At the DFT-PBEsol level, Ba2CrSbSO5 (I4mm) shows a V/N of 14.6 Å³ per atom. According to AM05, SnGe3 (R-3m) (uniaxially strained by +3% along [11-20]) has a computed band gap E_g of 0.00 eV.